Computed values

1. reaction MoH2Cp2* → MoH2(cyclo[CCHCHCHCH])(Cp)* + H* on Si-terminated tetragonal MoSi2(112) precovered with 19.4 Mo per nm², A = 1.65 nm²: harmonic transition-state theory on rev-vdW-DF2 (remark: this method missed its lab check on clean surfaces' barriers; may be too fast, as any rise to the separated fragments isn't counted) log10 of the reaction probability per collision from the gas (300 °C) 0.0
2. Si(100) 2×1 with both atoms of every dimer bearing one F, etch step Br(g) → Br (on its neighbour Si), with the surface's Si-Si parted (the first reaction of Br• near the Si-Si dimer bond of (*Si)2(*SiF)SiF), cell area 1.18 nm²: rev-vdW-DF2//r2SCAN+rVV10 (remark: not checked against measurements; the path was followed in a higher electronic state; without the halogen atom's spin-orbit coupling) reaction energy (from the separated reactants to the product) -1.26 eV
3. near-interface Zn_Al in an a-Al2O3/a-InGa3Zn2O8 stack, a-Al2O3 side, 0.2 Å from interface 2, site with 4 O nearest neighbors: DFT (r2SCAN) (remark: one site in one model; involves a charge at which the stack's own anions bond to each other; the same calculation in HSE06 missed its lab check) effective correlation energy U (charge 0) 0.29 eV
4. C2 Si1 Ti3 (space group P6_3/mmc), substitutional Bi on the Si site: DFT (r2SCAN) Bader charge of Bi -0.78 e, magnetic moment of Bi 0 μB, relaxation volume 10.2 Å³, shortest Bi-Ti distance 2.77 Å, shortest Bi-Si distance 3.20 Å